Simulation summary

a-Ga<sub>2</sub>O<sub>3</sub>, O atom (bonded to 3 Ga; 3.33 Å from the defect) at an O vacancy (charge +2; the missing O was bonded to 3 Ga; nearest metals Ga at 2.1 Å, Ga at 2.4 Å, Ga at 3.0 Å, Ga at 3.2 Å and Ga at 3.5 Å) by LAK on r2SCAN geometries (remark: such values missed their lab check; a learned potential made the glass; the structure isn't a minimum in HSE06; includes a lasting rearrangement of the glass) → ¹⁷O quadrupole coupling C_Q (eQV_zz/h) 4.37 MHz
monoclinic AuAl (No. 11), Au self-interstitial (Au<sub>i</sub>), lattice parameter β = 92 deg by r2SCAN meta-GGA → point-defect relaxation volume from a 240-site supercell calculation 22.4 Å3, shortest defect–Al distance 2.44 Å, net atomic charge of the Au defect atom from Bader analysis -1.65 e
bare α-Al2O3(0001), surface Al atom (bonded to 3 O, and to F of the adsorbate; 0.6 Å above the adsorbate-free surface's top heavy atom) beside intact adsorbed MoF6, coverage 0.73 per nm² by HSE06 ΔSCF on r2SCAN+rVV10 geometries (remark: its lab check passed, but had no case like this; partly dissociated, with a bond stretched by over 18%; at best metastable, as a reacted form is lower; a bond of the surface opens) → Al 2p3/2 BE shift from the substrate signal 0.92 eV
vapor-phase ligand metathesis of PtCl2(CO)2 with SiH2Cl2 giving PtHCl(CO)2 and SiHCl3 by PBE0-D3(BJ)//ωB97X-D3(BJ) (remark: not checked against measurements) → Δ<sub>r</sub>H(298 K) -69.2 kJ/mol
isolated neutral O–Tl diatomic system, lowest electronic state found, relative to the separated-atom limit by scalar-relativistic LDA (remark: not checked against measurements; lacks spin-orbit coupling, which matters here) → pair interaction energy at an interatomic distance of 0.8 Å 192.0 eV, pair interaction energy at an interatomic distance of 0.9 Å 116.6 eV, pair interaction energy at an interatomic distance of 1 Å 71.05 eV, pair interaction energy at an interatomic distance of 1.1 Å 42.06 eV, pair interaction energy at an interatomic distance of 1.2 Å 23.65 eV, pair interaction energy at an interatomic distance of 1.3 Å 12.04 eV
YAG (Y<sub>3</sub>Al<sub>5</sub>O<sub>12</sub>), Sb at the Y position (Sb<sub>Y</sub>) by DD-RSH-CAM → distance between Sb and its nearest neighbor O in the +2 charge state 2.06 Å, magnitude of the Sb displacement from its lattice site for defect charge +2 0.01 Å, distance between Sb and its nearest neighbor O in the 0 charge state 2.31 Å, magnitude of the Sb displacement from its lattice site for defect charge 0 0.02 Å
AlEt3 adsorbed on 4H-SiC(0001), with one OH on each top Si atom, molecular adsorption, coverage 1.02 nm⁻² by r2SCAN+rVV10 (remark: an idealized termination) → min. d(Al–O), adsorbate Al to surface O 2.06 Å, largest Δr(Al–C) upon adsorption 0.035 Å
A-La<sub>2</sub>O<sub>3</sub>, interstitial N (N<sub>i</sub>) by r2SCAN with HSE06 band edges (remark: a lower state may be missing; such peaks were too low in GaN) → peak emission energy E<sub>em</sub> for electron capture at charge 0 (if radiative) 1.61 eV
the second intermediate in the aqueous cleavage of the Nb-O bond of NbO(OH)2-ONbO(OH)2 (a cluster model of Nb2O5) by HCl, 3 further explicit waters, etchant at 1 mol/L, its parts already together, a path on which the metal first binds the new group; at this point: with the bond whole and a new group other than water on the metal by ωB97M-V/SMD//B3LYP-D4 → Nb-O Wiberg bond order (bond to the leaving group) 0.51, q<sub>IAO</sub>(central Nb) 1.80 e, intrinsic atomic orbital (IAO) charge of the departing oxygen -0.80 e, WBI(Nb–Cl, new bond) 0.65
dissociative (e,2e) ionization of gas-phase GaF(NH<sub>2</sub>) to NH<sub>2</sub>⁺ and neutral GaF by CCSD(T)//ωB97X-D3(BJ) (remark: not checked against measurements) → thermodynamic threshold (T = 0 K) 12.32 eV
HCOO adsorbed on Ru(0001) precovered with 0.6 cymene per nm², 1.59 nm² cell, cymene: p-cymene by r2SCAN+rVV10//rev-vdW-DF2 (remark: the same calculation in rev-vdW-DF2 missed its lab check on clean surfaces; the clean surface's cell may differ in width) → coverage-induced change in adsorption energy from the clean surface (positive if weaker) -0.02 eV
beta-Si<sub>3</sub>N<sub>4</sub>, interstitial Au (Au<sub>i</sub>), charge 0, spin 1/2, about C3h symmetry, nucleus: Si with 4 N at 1.73 to 1.74 Å, 3.96 Å from the atom with the most spin, mean of 6 alike by HSE06 hybrid DFT (remark: the isotropic part lacks core polarization) → ²⁹Si HFC A<sub>xx</sub> (principal value of smallest magnitude) -0.01 MHz, ²⁹Si principal hyperfine coupling constant (intermediate in magnitude) 0.56 MHz, largest-magnitude principal component of A(²⁹Si) 0.94 MHz
amorphous In-Ga-Zn oxide (In:Ga:Zn = 2:1:1), 18 Zn atoms, defect-free, quenched sample 7 by LAK on r2SCAN geometries (remark: such values missed their lab check; a learned potential made the glass) → mean absolute ⁶⁷Zn NQCC (C_Q) over all Zn nuclei 26.3 MHz, magnitude of the ⁶⁷Zn quadrupole coupling constant C_Q averaged over the 14 atoms with 4 O nearest neighbors 24.4 MHz, magnitude of the ⁶⁷Zn quadrupole coupling constant C_Q averaged over the 3 atoms with 5 O nearest neighbors 26.8 MHz
reaction of HF with SiH(GeH<sub>3</sub>)<sub>3</sub> in water to give SiF(GeH<sub>3</sub>)<sub>3</sub> and H<sub>2</sub>, purely implicit solvation in pure water, undissociated molecules at 1 M by ωB97M-V/C-PCM//B3LYP-D4 (remark: checked against only a few measurements) → ΔG at 25 °C -73.5 kJ/mol
third TS of the aqueous Sn(OH)<sub>3</sub>-OSn(OH)<sub>3</sub> + H<sub>2</sub>SO<sub>4</sub> reaction (Sn-O bond-breaking pathway, cluster model of SnO<sub>2</sub>), 3 further explicit waters, etchant at 1 mol/L, its parts already together, a path on which the metal first binds the new group; at this point: Sn-O breaks by B3LYP-D4/C-PCM → distance between the central Sn and the leaving O 2.911 Å, imaginary-mode frequency ν<sub>i</sub> (magnitude) 94 cm^-1
hexagonal LuNiAl (No. 189), structure optimized with r2SCAN by HSE06 hybrid DFT → (ρ₀λ)_a, constant mean free path 17.5 ×10⁻¹⁶ Ω m², ρ₀λ product along c (constant mean free path approximation) 7.31 ×10⁻¹⁶ Ω m², resistivity-mean free path product ρλ in the constant-λ approximation (from the orientationally averaged conductivity) 12.0 ×10⁻¹⁶ Ω m²
sinoite (Si<sub>2</sub>N<sub>2</sub>O), missing Si atom (v<sub>Si</sub>), M<sub>tot</sub> = 0 μ_B at q = -2, M<sub>tot</sub> = 1 μ_B at q = -3, metastable state at q = -2 by HISS (remark: a lower electronic state was found; one vibration describes it poorly; such values missed their lab check) → mean number of phonons emitted (Huang–Rhys factor) on relaxing in charge state -2 from the charge -3 geometry 39, accepting-mode phonon energy ħΩ for charge state -2, along the -2/-3 configuration coordinate 60 meV, mean number of phonons emitted (Huang–Rhys factor) on relaxing in charge state -3 from the charge -2 geometry 170, accepting-mode phonon energy ħΩ for charge state -3, along the -2/-3 configuration coordinate 24 meV
gas-phase electron-impact dissociative ionization SiFClI + e⁻ → I⁺ + SiFCl + 2e⁻ by ωB97M-V//ωB97X-D3(BJ) (remark: not checked against measurements) → thermodynamic threshold (T = 0 K) 11.38 eV
isolated Ru adatom on Cl-terminated Si(100)-(2×1) (one Cl per dimer atom), with any surface reaction taken into account by HSE06+D3(BJ)//r2SCAN+rVV10 (remark: the same calculation in r2SCAN+rVV10 missed its lab check; an atom lies within the surface; it reacts with the surface, and a lower structure may well be missing) → adatom binding energy E<sub>b</sub>, free-atom reference (positive = bound) 4.28 eV
Cu(P(CH3)3)Cp adsorbed on Al-terminated θ-CuAl2(001) by optB88-vdW//rev-vdW-DF2 (remark: the same calculation in rev-vdW-DF2 missed its lab check) → formation energy (against Cu(P(CH3)3)Cp(g)) -1.93 eV, formation energy referenced to solid Cu and gas-phase CH<sub>4</sub>, PH<sub>3</sub> and H<sub>2</sub> 5.76 eV
gas-phase dissociation Hf(NMe2)2(NEtMe)⁺ → Hf(NMe2)(NEtMe) + NMe2⁺ by ωB97M-V//ωB97X-D3(BJ) (remark: not checked against measurements; a ground state's spin is unsure; the ion is taken intact, though it has a lower isomer) → energy of dissociation at 0 K 7.37 eV
amorphous In-Ga oxide (In:Ga = 1:1), O atom (bonded to 1 In and 2 Ga; 3.63 Å from the defect) at an O vacancy (charge 0; the missing O was bonded to 3 In and 1 Ga; nearest metals Ga at 1.8 Å, In at 1.8 Å, In at 2.2 Å, In at 2.5 Å and Ga at 3.3 Å) by HSE06 on r2SCAN geometries (remark: such values missed their lab check; a learned potential made the glass) → ¹⁷O quadrupole coupling C_Q (eQV_zz/h) 5.51 MHz
gas-phase dissociative ionization e⁻ + Hhfac → CF3C(OH)CHCO⁺ + CF3 + 2 e⁻, parent molecule: hexafluoroacetylacetone (enol) by PBE0-D3(BJ)//ωB97X-D3(BJ) → thermodynamic threshold (T = 0 K) 10.54 eV
amorphous SiO2 with 4.1 OH per nm², reaction Ru(chd)(CO)3 → Ru(chd)(CO)2* + CO (Ru(chd)(CO)3 = tricarbonyl(1,3-cyclohexadiene)ruthenium) at a full inhibitor layer of bis(dimethylamino)dimethylsilane (bound by SiMe2(NMe2)2 + H* → SiC4H12N* + C2H7N; 2.1 per nm²), 1.45 nm² cell, gas at 10 Pa by transition-state theory on ωB97M-V//r2SCAN+rVV10 (remark: not checked against measurements; one patch of a glass that a learned potential made; the slab has a lower form; with estimated vibrations) → base-10 logarithm of the per-site net rate in s⁻¹ at 150 °C, assuming no competing reactions -14.5, base-10 logarithm of the per-site net rate in s⁻¹ at 250 °C, assuming no competing reactions -11.8, base-10 logarithm of the per-site net rate in s⁻¹ at 350 °C, assuming no competing reactions -9.9